Calculated properties

## amorphous gallium zinc oxide with an atomic Ga:Zn ratio of 1:2, O atom (bonded to 1 Ga and 2 Zn; 3.04 Å from the defect) at an O vacancy (charge 0; the missing O was bonded to 2 Ga and 2 Zn; nearest metals Ga at 1.5 Å, Zn at 1.5 Å, Ga at 1.9 Å, Zn at 2.9 Å and Ga at 3.5 Å)
DFT-r2SCAN results
remark: such values missed their lab check; a learned potential made the glass
¹⁷O quadrupolar coupling constant C_Q: 3.26 MHz
asymmetry parameter of the nuclear quadrupole interaction: 0.65

## bare tetragonal SrTiO3(001), TiO2-ended, ordered monolayer of the alcohol C12H26O (R-OH → RO* + H*, R = dodecyl, H* on a surface anion), 4.95 molecules per nm², 3 per cell
rev-vdW-DF2 results
remark: this kind of calculation missed its lab check; protons moved, so the layer isn't quite the equation's product
monolayer thickness d between the uppermost atoms of the uncoated substrate and of the molecules, neglecting H: 14.8 Å

## diamond-cubic Ge (Fd-3m), Bi on Ge's site next to P on Ge's site, at the measured lattice, charge +1, spin 1/2, about Cs symmetry, nucleus: Ge with 3 Ge at 2.42 to 2.44 Å and 1 Bi at 2.70 Å, 4.52 Å from the atom with the most spin, mean of 2 alike
DD-PBE0 on HSE06 geometries results
remark: this charge is never the stable one
spin-up minus spin-down electron count in the atom's Voronoi cell: 0.080 electrons

## the gas-phase abstraction Ru(C2H5)Cp(CO)2 + Cl → Ru(CH3CH)Cp(CO)2 + HCl
r2SCAN-D4 on a saddle from the learned potential OrbMol-v2 results
remark: not checked against measurements; DFT didn't confirm this saddle
relative electronic energy of the doublet TS (separated reactants = 0): -84.4 kJ mol⁻¹

## vacuum-separated HfO2 (001) slab containing 6 cation planes and constructed from the non-centrosymmetric orthorhombic structure (space group Pca2_1), polar axis c, with 2 × (O added as a peroxide) on each face per 26 Å² cell, faces named by its polarization as cut
LDA on r2SCAN+rVV10 geometries results
remark: not checked against measurements; the film left that phase as it relaxed, and what it became depends on the search; rough, as the bare film leaves this phase
ΔE per O added as peroxide (from bare film + O2, ΔE < 0 favourable): -0.098 eV

## a 2-atom Sn cluster on monolayer 1T-SnS2, unreacted with the surface
DFT-PBEsol results
remark: the same calculation in r2SCAN+rVV10 missed its lab check
energy of the heaped or upright form relative to the flat-lying form: 1.45 eV

## gaseous BMe3(SMe2), name: (dimethyl sulfide)trimethylboron
binary-encounter-Bethe (BEB) theory on Hartree-Fock orbitals with an ωB97M-V threshold results
remark: not checked against measurements
electron-impact total ionization cross section (TICS) at 70 eV: 20.4 Å²
electron-impact total ionization cross section (TICS) at 100 eV: 19.7 Å²
electron-impact total ionization cross section (TICS) at 200 eV: 15.3 Å²
electron-impact total ionization cross section (TICS) at 500 eV: 8.84 Å²
electron-impact total ionization cross section (TICS) at 1000 eV: 5.32 Å²

## Ta(NH2)(HI)I4 adsorbate on an ε-TaN(10-11) slab with N termination
rev-vdW-DF2 results
remark: some starts fell apart, so it may be short-lived
adsorption-induced work function change at a coverage of one adsorbate per 1.12 nm²: -0.22 eV

## a-Si3N4 with F and NH (rearranged) plus 1.7 adsorbed HF per nm², simulation cell with a 1.16 nm² cross-section parallel to the surface
r2SCAN+rVV10 results
remark: a rebuilt layer, which a real surface needn't reach; one patch of a glass that a learned potential made
total number of ruptured back bonds in the cell: 8

## aqueous cleavage of the Ge-Ge bond of Ge(OGeH3)(GeH3)2-GeH3 (a cluster model of germanium under its native oxide) by water, associative reaction in pure water with 3 more waters included explicitly
ωB97M-V/SMD//B3LYP-D4 results
remark: this method missed its lab check; ωB97M-V's barriers for Ge and SiGe are far above those from measured etch rates
gas-phase electronic component of the free-energy barrier at 25 °C: 114.3 kJ mol⁻¹
continuum solvation contribution to the Gibbs energy of activation at 25 °C: -24.1 kJ mol⁻¹
ΔZPVE term in ΔG‡ (25 °C): 1.6 kJ mol⁻¹
thermal enthalpy contribution to the Gibbs free energy of activation at 25 °C: -3.1 kJ mol⁻¹
-TΔS term in the Gibbs free energy barrier at 25 °C: 53.7 kJ mol⁻¹

## the reaction SiI3CH3* → SiI2CH3* + I* on Sc/Si-terminated ScSi(010) (axes c < a < b)
harmonic transition-state theory on r2SCAN+rVV10//rev-vdW-DF2 results
remark: the same calculation in rev-vdW-DF2 missed its lab check on barriers; it probably has a faster way to split; an earlier saddle may be higher; a reactant or product has no intact minimum
log10 kb (s⁻¹ per site, unit coverages) at 300 °C: -3.1

## galena (PbS) (Fm-3m), Ru in an interstitial position (Ru_{i})
r2SCAN+rVV10 with HSE06 band edges results
remark: a lower state may be missing; spin-orbit coupling matters here, and is left out; less sure for a partly filled d or f shell; this method missed its lab check
transition level ε(2+/0) measured from the VBM: 0.39 eV
transition level ε(2+/0) measured down from the CBM: 0.41 eV

## interstitial H near the interface of amorphous Al2O3 on amorphous SiO2, 1.5 Å into the amorphous Al2O3 from interface 1, bonded to 1 O at charge +1, bonded to 2 Al at charge -1
DFT-HSE06 results
remark: one site in one model; its depth differs with its charge; this method missed its lab check
(+1/-1) charge transition level above the VBM of amorphous Al2O3: 3.81 eV
conduction band minimum of amorphous Al2O3 minus the (+1/-1) charge transition level: 1.63 eV
(+1/-1) charge transition level above the VBM of amorphous SiO2: 4.33 eV
conduction band minimum of amorphous SiO2 minus the (+1/-1) charge transition level: 3.15 eV

## Zr(CH3)2Cp2 adsorbed on Al-terminated D023-ZrAl3(110)
rev-vdW-DF2 results
remark: this method missed its lab check on binding energies
harmonic free energy of adsorption at 10 Pa and 200 °C: 0.68 eV
harmonic free energy of adsorption at 10 Pa and 300 °C: 0.97 eV
harmonic free energy of adsorption at 10 Pa and 400 °C: 1.25 eV

## amorphous InGa3Zn2O8 with an amorphous HfO2 overlayer, O atom (bonded to 3 Ga at 1.86 to 1.87 Å; 2.9 Å from the defect's centre; 3.3 Å into the amorphous InGa3Zn2O8 from the interface) at an O vacancy with added F (charge +1; 1.1 Å into the amorphous InGa3Zn2O8 from the interface) in a stack
HSE06 ΔSCF results
remark: atoms' shifts narrowly missed their lab check; one small model of the interface; includes a wider rearrangement of the stack
O 1s XPS peak shift toward higher binding energy from the average position inside the amorphous InGa3Zn2O8 before the defect is introduced: 0.82 eV

## amorphous In-Ga-Zn oxide (In:Ga:Zn = 3:2:1), O atom (of a hydroxyl; neighbours Ga at 2.05 Å (which has 6 O), In at 2.26 Å (5 O), In at 2.54 Å (5 O); H at 0.984 Å; 0.98 Å from the defect) at interstitial H (charge +1; as a hydroxyl; nearest metals Ga at 2.4 Å, In at 2.6 Å, Zn at 2.6 Å, Ga at 2.8 Å and In at 3.1 Å)
r2SCAN with half a core hole results
remark: such values missed their lab check; a learned potential made the glass
ΔE_onset (O K-edge XAS, relative to the same atom without the defect): 1.78 eV
ΔE_centroid (O K-edge XAS, relative to the same atom without the defect): 1.19 eV

## rutile TiO2 (P42/mnm), vanadium (V, which isn't a vacancy) on Ti's site, net spin 1 μB at charge 0 and 2 μB at charge -1
HISS results
remark: depends on the cell's size; the host also self-traps holes; such values missed their lab check
Eem^vert (h⁺ capture, initial q = -1): 1.17 eV
optical ionization energy (vertical) for hole detrapping from charge 0: 3.69 eV

## monoclinic ZrO2, Cl substitutional on O next to a Sc substitutional on Zr (Cl_{O}–Sc_{Zr}), charge +2, on the O site with 3 Zr at 2.05 to 2.16 Å, atom: Cl with 2 O at 1.73 to 2.25 Å, 1 Sc at 2.45 Å and 4 Zr at 2.69 to 3.25 Å, part of the defect
HSE06 ΔSCF on r2SCAN geometries results
remark: such values missed their lab check, which had only other elements
Cl 2p BE shift referenced to the chlorine-on-oxygen defect with charge +1: 2.26 eV

## elementary step Si2H6* → 2 SiH3* on a NbSi2(10-12) slab with Si termination and 7.8 CH3O/nm² precoverage, 1.53 nm² of surface per periodic cell
rev-vdW-DF2 results
remark: this method missed its lab check on clean surfaces' barriers; the surface itself rearranges; an adsorbed state may be short-lived; it may split as it lands; the barrier may be too low, as DFT didn't follow the whole path
Ea from the adsorbed reactant: 2.95 eV

## hexacoordinate site on the (100) face of ScF3, ligand transfer F* + AlCl(CH3)2 → CH3* + AlFCl(CH3), which hands CH3 to a top Sc atom (originally bonded to 6 F), simulation cell with a 1.62 nm² cross-section parallel to the surface
ωB97M-V//r2SCAN+rVV10 results
remark: not checked against measurements
adsorption energy of the reactant in the initial state, negative when bound: -2.36 eV
ΔEr from isolated reactants to desorbed products: 0.66 eV
energy change from the separated reactants to the products as adsorbed, desorption not included: -2.23 eV
ΔE_des of the gaseous product: 2.89 eV

## a-InGaZnO4 (cooled at 270 K/ps) with interstitial H, per-site values, averaged
HISS results
remark: a learned potential made the glass; not checked against measurements; some of its traps are shallow in r2SCAN, and may ionise in a larger cell
transition level ε(+/−) measured down from the CBM: -0.26 eV
EC − ε(+1/-1) after any downhill hop in each charge state: -0.23 eV

## the reaction Mo(NH3)Br* → Mo(HBr)(NH2)* on Mo/N-terminated β-Mo2N(001)
rev-vdW-DF2 results
remark: this method puts whole depositions too far uphill
energy of reaction with all species adsorbed separately: 1.55 eV

## amorphous In-Ga-Zn oxide (In:Ga:Zn = 3:1:1), O atom (bonded to 2 In, 1 Ga and 1 Zn; 3.04 Å from the defect) at an O vacancy holding one H (charge -1; as H on metal; the missing O was bonded to 2 In and 2 Zn; nearest metals Zn at 1.7 Å, Zn at 1.9 Å, In at 2.4 Å, Zn at 2.5 Å and Ga at 3.2 Å)
DFT-r2SCAN results
remark: not checked against measurements; a learned potential made the glass; it may ionize in a larger cell; metals trap two of the electrons, and in HSE06 such forms are almost never as stable as charge +1; includes a lasting rearrangement of the glass; without the cell's charged background, about 0.2 eV higher per unit of positive charge; with the core hole its sign may differ
initial-state ΔBE(O 1s) vs. the O mean in the defect-free film: 0.75 eV
initial-state chemical shift of the O 1s XPS binding energy from the same atom's defect-free value: 0.08 eV

## vacuum-separated Hf0.5Zr0.5O2 (111) slab containing 6 cation planes and constructed from the non-centrosymmetric orthorhombic structure (space group Pca2_1), polar axis c, Hf and Zr in alternate planes, with 1 × (OH⁻ added on the positive face and H⁺ added on the negative face), doped with 1 Ti for Hf per 45 Å² cell, dopants in the outermost cation layer at the polarization's negative face
PBEsol on r2SCAN+rVV10 geometries results
remark: not checked against measurements
doping reaction energy (reactant: rutile TiO2, by-product: monoclinic HfO2): 0.078 eV per Ti

## rhombohedral Bi2Te3 (R-3m), Nb on Bi's site
r2SCAN+rVV10 results
shortest Nb–Te bond length, q = +2: 2.75 Å
off-center displacement of Nb (charge state +2): 0.09 Å
shortest Nb–Te bond length, q = +1: 2.83 Å
off-center displacement of Nb (charge state +1): 0.17 Å
shortest Nb–Te bond length, q = 0: 2.87 Å
off-center displacement of Nb (charge state 0): 0.19 Å

## wurtzite-structure Zn0.67Mg0.33O with 4.17% of its cation sites occupied by Be, stress-free, Zn30Mg16Be2O48 SQS supercell, one configuration
DFT-r2SCAN results
remark: not checked against measurements
unit-cell edge length a: 3.224 Å
c-axis lattice parameter: 5.137 Å

## a 4-atom Zn cluster on 4H-SiC(0001), with one H on each top Si atom, unreacted with the surface
rev-vdW-DF2 results
remark: the same calculation in r2SCAN+rVV10 missed its lab check; a larger cell may hold a lower, longer shape
energy of the heaped or upright form relative to the flat-lying form: -0.25 eV

## B on Si's site with added H near the interface of nitrided SiO2 on the polar faces of 4H-SiC, nitrided SiO2/4H-SiC interface 1 (Si face, (0001)), 3.7 Å into the 4H-SiC
DFT-r2SCAN results
remark: one site in one model; not checked against measurements
H trapping energy relative to the H interstitial 4.9 Å into 4H-SiC (positive = bound), EF = EV of 4H-SiC: 2.47 eV
Eb (positive = bound) vs. H_i at 4.9 Å depth in 4H-SiC, EF = (EV + EC)/2 of 4H-SiC: 3.18 eV
H trapping energy relative to the H interstitial 4.9 Å into 4H-SiC (positive = bound), EF = EC of 4H-SiC: 0.75 eV

## CsCl-type IrAl(110) / one sheet of graphene / CsCl-type IrAl(110) junction, bottom-up order, 4:10:4 commensurate surface cells, strain magnitude ≤ 1.4%, twist of 6° then 6° between successive close-packed rows, sheet zigzag rows taken as its close-packed rows
r2SCAN+rVV10 results
remark: an idealized interface
interlayer spacing (between the lower IrAl and the graphene): 3.57 Å
shortest Al-C distance (between the lower IrAl and the graphene): 3.49 Å
shortest Ir-C distance (between the lower IrAl and the graphene): 3.70 Å

## adsorbate-free Cu(100), O atom (in CO; bonded to C) of reacted Mo(CO)6 (split into C5MoO5 (on Cu) and CO (on Cu)), surface coverage 0.99 nm⁻²
r2SCAN ΔSCF on r2SCAN+rVV10 geometries results
remark: not checked against measurements; other products may be lower
core-level shift (CLS) of O 1s, after addition of the surface's pre-adsorption work function, with respect to O bound to C in the free hexacarbonylmolybdenum(0) molecule: -4.44 eV
initial-state part of the O 1s shift (relative to O bonded to C in gaseous hexacarbonylmolybdenum, after adding the adsorbate-free surface's work function): -0.95 eV
final-state (screening) part of the O 1s shift (relative to O bonded to C in gaseous hexacarbonylmolybdenum, after adding the adsorbate-free surface's work function): -3.49 eV

## substitutionally Zr-doped MgZnO2 (Pmc21, 6.25% of Zn sites, 1.3×10²¹ cm⁻³), chemically ordered alloy, periodic neutral impurities, r2SCAN lattice of the undoped host
DFT-r2SCAN results
remark: not checked against measurements
average relative lattice constant change expected on relaxing the supercell: 0.696 %
fractional change in lattice parameter a upon cell relaxation: 0.197 %
εb, dopant-induced strain along b with the cell relaxed: 0.205 %
relative c-axis expansion expected on cell optimization: 1.686 %
linear lattice dilation per unit dopant density: 5.26 Å3
calculated bandgap shift caused solely by the dopants' lattice strain: -0.085 eV

## cubic Sc2O3 (Ia-3), Mg on Sc's site, on the 24d site with 6 O neighbours at a mean 2.12 Å
DFT-HSE06 results
remark: this charge state isn't settled
shortest Mg–O bond length, q = +3: 2.02 Å
off-center displacement of Mg (charge state +3): 0.20 Å